TlAlO2 (R32) by r²SCAN+rVV10 -> ρ_calc 7.48 g cm⁻³, signed distance to the hull of all other phases (positive above) -2 meV per atom, cohesive energy of the solid 5.31 eV per atom
cinnabar-type mercury telluride by r²SCAN+rVV10 -> ρ_calc 8.84 g cm⁻³, cohesive energy of the solid 1.78 eV per atom [observed: HgTe (F-43m): density 8.079 g/cm³ (single crystal, 290 K), cohesive energy 295 kJ/mol, or 1.53 eV per atom (heats of formation)]
Ru5 Ta7 (P-3m1) by DFT (r2SCAN) -> ρ_calc 15.31 g cm⁻³, signed distance to the hull of all other phases (positive above) 54 meV per atom, cohesive energy of the solid 7.60 eV per atom, total DOS at the Fermi energy 0.76 per eV per atom
Ba2 Cs1 O8 Tl1 V2 (P21) by DFT (r2SCAN) -> ρ_calc 5.56 g cm⁻³, signed distance to the hull of all other phases (positive above) 2 meV per atom, cohesive energy of the solid 5.50 eV per atom
Cd1 Mg14 Mn1 O16 (P4/mmm) by r²SCAN+U -> ρ_calc 4.08 g cm⁻³, signed distance to the hull of all other phases (positive above) 38 meV per atom
As9 Si13 (P2/m) by DFT (r2SCAN) -> ρ_calc 3.02 g cm⁻³, signed distance to the hull of all other phases (positive above) 29 meV per atom, cohesive energy of the solid 4.01 eV per atom
CaDy2Ta2WN6 (C2221) by DFT (r2SCAN) -> ρ_calc 11.70 g cm⁻³
FeSi2O5 (Cccm) by r²SCAN+U -> ρ_calc 2.75 g cm⁻³, signed distance to the hull of all other phases (positive above) 47 meV per atom
Nb2 O1 Ti1 (P21/m) by r²SCAN+rVV10 -> ρ_calc 7.32 g cm⁻³, cohesive energy of the solid 6.64 eV per atom, total DOS at the Fermi energy 0.723 per eV per atom
As1 La4 S3 (I4/mmm) by DFT (r2SCAN) -> ρ_calc 5.67 g cm⁻³, signed distance to the hull of all other phases (positive above) 3 meV per atom, cohesive energy of the solid 5.73 eV per atom, total DOS at the Fermi energy 0.49 per eV per atom
As1 Ni2 Se1 (P-6m2) by r²SCAN+rVV10 -> ρ_calc 7.75 g cm⁻³, signed distance to the hull of all other phases (positive above) 62 meV per atom, cohesive energy of the solid 4.17 eV per atom, total DOS at the Fermi energy 0.63 per eV per atom
Mo10 Pb1 Re2 S10 Se6 Th1 (P-1) by DFT (r2SCAN) -> ρ_calc 7.24 g cm⁻³, signed distance to the hull of all other phases (positive above) 24 meV per atom, cohesive energy of the solid 5.02 eV per atom
Hf1 N4 Zr3 (Pm-3m) by DFT (r2SCAN) -> ρ_calc 8.84 g cm⁻³, cohesive energy of the solid 7.25 eV per atom, total DOS at the Fermi energy 0.32 per eV per atom
Al4 C4 Hf1 (P-3m1) by DFT (r2SCAN) -> ρ_calc 5.30 g cm⁻³, signed distance to the hull of all other phases (positive above) 15 meV per atom, cohesive energy of the solid 6.11 eV per atom, total DOS at the Fermi energy 0.04 per eV per atom
Cs5 P3 Sn1 (P21/c) by r²SCAN+rVV10 -> ρ_calc 4.40 g cm⁻³, signed distance to the hull of all other phases (positive above) 21 meV per atom, cohesive energy of the solid 2.51 eV per atom
Y5Ga2Pb13 (Pm), no spin by DFT (r2SCAN) -> ρ_calc 9.89 g cm⁻³, cohesive energy of the solid 3.52 eV per atom, total DOS at the Fermi energy 0.542 per eV per atom